crystal & space group & system & functional & result \\
\hline
V3Se2 & #139 & - & DFT-LDA & electronic DOS in a window of about ±0.4 eV centered on the Fermi energy 0.772 states/eV per atom \\
MoSi & #129 & neutral B_{i}, 32-atom cell & HSE06 hybrid DFT & electronic DOS in a window of about ±0.4 eV centered on the Fermi energy 0.296 states/eV per atom \\
W2IrPt & #123 & neutral B_{i}, 36-atom cell & optPBE-vdW & electronic DOS in a window of about ±0.4 eV centered on the Fermi energy 0.634 states/eV per atom \\
MgCo3O6 & #12 & Rh_{Co} (site 1 of 2), 1 in 9 & r²SCAN+rVV10 & electronic DOS in a window of about ±0.4 eV centered on the Fermi energy 0.495 states/eV per atom; spin polarisation near the Fermi level -55.24 %; total spin moment per cell 3 Bohr magnetons; maximum site-projected spin moment 0.427 Bohr magnetons \\